Computed values

Formula & Symmetry & Case & Theory & Remark & Result \\
\hline
LaZnSn & P63/mmc & - & r2SCAN & - & volume 26.3 Å³/atom \\
tetragonal Ag₄AuZn₄ & I4/mmm & (301)-oriented surface & r2SCAN & on (301), O next to Zn, H to Au & barrier to splitting adsorbed H2O in r2SCAN 0.91 eV; barrier to splitting gaseous H2O in r2SCAN 0.62 eV; transition-state energy for splitting H2O in r2SCAN 0.62 eV \\
Gd2Zr2O7 & Fd-3m & - & r2SCAN & with most of the surface rearranged & elongation of the equilibrium shape 1; flatness of the equilibrium shape 1; mean surface energy of the equilibrium shape 1.227 J/m²; formation energy of a 5 nm particle -3.613 eV per atom; sphericity of the equilibrium shape 0.93 \\
triclinic La₁₀MgGa₉O₃₀ & P1̄ & - & r2SCAN & - & formation energy -2.96 eV/atom \\
rhombohedral ScTiO₃ & R3̄ & - & r²SCAN+U & - & largest atomic moment 0.67 μB; magnetisation 0.00 T; lead of parallel spins over the best other order -1 meV per magnetic atom \\
cubic YZr₃O & Pm3̄m & - & r2SCAN & - & formation energy -1.03 eV/atom \\
cubic Y₁₆Rh₁₅Cd & Fm3̄m & - & r2SCAN & - & magnetic moment 0.00 μB/atom \\
Dy2SnS5 & Pbam & (100) surface & r2SCAN & 4f levels left out & ionization potential 6.27 eV \\
BaZn2Si2O7 & Cmcm & - & r²SCAN+rVV10 & - & magnetic moment 0.00 μB/atom \\
Ba3Sn5 & Cmcm & (110) surface & r2SCAN & - & surface energy 0.48 J/m2 \\
rhombohedral CdGa₄Sb₄S & R3m & - & r²SCAN+rVV10 & - & bulk modulus 56 GPa \\
orthorhombic CoNi₂B & Pnma & - & r2SCAN & - & shear modulus 88 GPa; Young's modulus 236 GPa \\
MgTe & F-43m & - & a search for surface states (r²SCAN) & - & theoretical reach of empty surface states into the gap 0.01 eV; theoretical reach of filled surface states into the gap 0.00 eV; theoretical part of the gap that surface states fill 0.01 eV \\
Sb4Te3Se3 & Cm & - & r²SCAN+D4 & - & shear modulus 19 GPa; Young's modulus 46 GPa \\
MnN & R3m & (11-20) surface, slab: large & the study of adsorption in HSE06 (starting from r²SCAN's structures) & - & adsorption energy of H by HSE06 -1.31 eV \\
Be8AlSn7As16 & I-4 & - & r²SCANh & - & formation energy -0.27 eV/atom \\